Simulation summary

Crystal & Symmetry & Theory & Result \\
\hline
Cu$_{3}$YZn$_{2}$ & P6/mmm & r2SCAN & Y 4d PDOS at E$_{F}$ (states/eV/Y atom) 1.27; Cu 3d PDOS at E$_{F}$ (states/eV/Cu atom) 0.12; Zn 3d PDOS at E$_{F}$ (states/eV/Zn atom) 0.015 \\
GeMn$_{3}$N & Pm$\bar{3}$m & r2SCAN & Mn 3d PDOS at E$_{F}$ (states/eV/Mn atom) 0.50; Ge 4s PDOS at E$_{F}$ (states/eV/Ge atom) 0.023; Ge 4p PDOS at E$_{F}$ (states/eV/Ge atom) 0.30; N 2p PDOS at E$_{F}$ (states/eV/N atom) 0.11 \\
AlGaLaPt$_{2}$ & P4/nmm & r2SCAN & La 5d PDOS at E$_{F}$ (states/eV/La atom) 0.86; La 4f PDOS at E$_{F}$ (states/eV/La atom) 0.098; Pt 5d PDOS at E$_{F}$ (states/eV/Pt atom) 0.29; Ga 4s PDOS at E$_{F}$ (states/eV/Ga atom) 0.036; Ga 4p PDOS at E$_{F}$ (states/eV/Ga atom) 0.55; Al 3p PDOS at E$_{F}$ (states/eV/Al atom) 0.57 \\
Au$_{2}$MgPd & P4/mmm & r2SCAN & Pd 4d PDOS at E$_{F}$ (states/eV/Pd atom) 0.082; Au 5d PDOS at E$_{F}$ (states/eV/Au atom) 0.060 \\
AcEuMg$_{2}$ & P4/mmm & r2SCAN & Eu 5d PDOS at E$_{F}$ (states/eV/Eu atom) 0.72; Eu 4f PDOS at E$_{F}$ (states/eV/Eu atom) 0.22; Ac 6d PDOS at E$_{F}$ (states/eV/Ac atom) 1.23; Ac 5f PDOS at E$_{F}$ (states/eV/Ac atom) 0.16 \\
CuPuRbSeTe$_{2}$ & P2$_{1}$/m & r2SCAN+rVV10 & Cu 3d PDOS at E$_{F}$ (states/eV/Cu atom) 0.21; Pu 6d PDOS at E$_{F}$ (states/eV/Pu atom) 0.072; Pu 5f PDOS at E$_{F}$ (states/eV/Pu atom) 1.50; Te 5s PDOS at E$_{F}$ (states/eV/Te atom) 0.004; Te 5p PDOS at E$_{F}$ (states/eV/Te atom) 0.26; Se 4p PDOS at E$_{F}$ (states/eV/Se atom) 0.053 \\
Bi$_{3}$Ir$_{2}$Mg$_{8}$ & Cmmm & r2SCAN & Ir 5d PDOS at E$_{F}$ (states/eV/Ir atom) 0.28; Bi 6s PDOS at E$_{F}$ (states/eV/Bi atom) 0.020; Bi 6p PDOS at E$_{F}$ (states/eV/Bi atom) 0.62 \\
AuRhY$_{2}$ & P4/mmm & r2SCAN & Y 4d PDOS at E$_{F}$ (states/eV/Y atom) 0.54; Rh 4d PDOS at E$_{F}$ (states/eV/Rh atom) 0.47; Au 5d PDOS at E$_{F}$ (states/eV/Au atom) 0.093 \\